Calculated properties

GaAs(110):OH,H (one OH per top Ga, one H per top As), etch step *Ga + *AsH + HF(g) + NH3(g) → *Ga-F + *AsH-H + NH3(g) (HF splitting its H-F bond over Ga and AsH, with NH3 as the proton's relay), 1.35 nm² slab cell by rev-vdW-DF2//r2SCAN+rVV10 (remark: not checked against measurements; the surface is metastable, as it has a lower form) -> forward barrier measured from an intermediate 1.91 eV, apparent activation barrier relative to the separated reactants 0.37 eV
In-Ga-Zn oxide (amorphous, 1:3:2 metal atomic ratio), O atom (bonded to 1 In, 1 Ga and 1 Zn; 3.19 Å from the defect) at an O vacancy holding one H (charge -1; as H on metal; the missing O was bonded to 2 In, 1 Ga and 1 Zn; nearest metals Ga at 2.1 Å, In at 2.2 Å, Zn at 2.2 Å, In at 2.4 Å and Zn at 3.2 Å) by HSE06 on r2SCAN geometries (remark: such values missed their lab check; a learned potential made the glass; it may ionize in a larger cell; metals trap two of the electrons, and in HSE06 such forms are almost never as stable as charge +1) -> ¹⁷O C_Q 4.18 MHz
Cu (Fm-3m, no. 225), Mn-Si complex formed by replacing two Cu atoms with one Mn and one Si, supercell, N_sites = 108 by PBEsol on rescaled r2SCAN geometries (remark: the same calculation in r2SCAN missed its lab check on indium's pairs in Cu and Ag) -> maximum binding energy among the configurations examined (attraction positive) 0.048 eV
h-BN (P6_3/mmc, no. 194), defect pair of a boron-on-nitrogen antisite defect and boron-site aluminum, at the measured lattice, charge -1, spin 1/2, about Cs symmetry, nucleus: N with 3 B at 1.46 to 1.59 Å and 1 Al at 2.05 Å, 2.86 Å from the atom with the most spin by DFT-HSE06 -> ¹⁴N isotropic hyperfine coupling constant 2.11 MHz, ¹⁴N dipolar HFCC A_dip (A∥ = A_iso + 2A_dip) 0.36 MHz, C_Q(¹⁴N) -0.46 MHz, nuclear quadrupole coupling asymmetry η 0.00, local spin population from Voronoi analysis 0.004 electrons, N_s↑ − N_s↓ in the atom's PAW sphere 0.001 electrons